formula & system & theory & shortest I–Ir bond length between adsorbate and surface [Å] \\
\hline
atomic I on Me-amd/Ir(111) (2.5 Me-amd per nm²) & 1.61 nm² cell, Me-amd: N,N'-dimethylacetamidinate & rev-vdW-DF2 & 2.74 \\